Compound & Space group & Case & Functional & Remark & Result \\
\hline
ZrN & Fm-3m & dissolved In, rich limits set by the pure elements or spontaneous vacancies, ignoring other compounds & optB86b-vdW on r2SCAN geometries & not checked against measurements & activation energy for interstitial diffusion at equilibrium under Zr-rich conditions, referenced to the most stable site 9.87 eV; activation energy for interstitial diffusion at equilibrium under N-rich conditions, referenced to the most stable site 12.69 eV \\
monoclinic ZrO2 & P21/c & Al on Zr's site next to Ge on Zr's site, charge 0, spin 1/2, about C1 symmetry, nucleus: Ge with 4 O at 1.80 to 1.83 Å, part of the defect, 2.7 Å from the atom with the most spin & DD-PBE0 on HSE06 geometries & a lower, rearranged state exists & ⁷³Ge quadrupolar coupling constant -45.4 MHz; Voronoi spin population of the atom -0.006 electrons \\
O vacancy with 2 N replacing 2 neighboring O near the a-SiO$_{2}$/a-InGaZnO$_{4}$ interface (model 2) & - & 0.5 Å into the amorphous InGaZnO4 from interface 2 & TASK & one site in one model; a metastable level in HSE06; involves a charge at which two N have bonded as N2 or its anion; a nearby site is lower; a lower state of another sort isn't counted; the defect moves or rebonds away from this site; includes a wider rearrangement of the stack; an unsure charge correction; the same calculation in HSE06 missed its lab check & (+3/+2) charge transition level above the VBM of amorphous InGaZnO$_{4}$ 1.31 eV \\
CH$_{3}$C(CH$_{2}$)(CH$_{3}$)N* dissociation to CH$_{3}$C(CH$_{2}$)CH$_{3}$* + N* over Si-precovered, Si-terminated Mo$_{3}$Si(110) (14.8 adatoms/nm²) & - & 1.35 nm² cell & optB88-vdW//rev-vdW-DF2 & not checked against measurements; the surface itself rearranges; an adsorbed state may be short-lived; the layer rearranges into a higher form than its reference, and a lower one may exist; the layer rearranges into a lower form than its reference; the layer has a lower arrangement that the search missed & energy of reaction with all species adsorbed separately -0.40 eV \\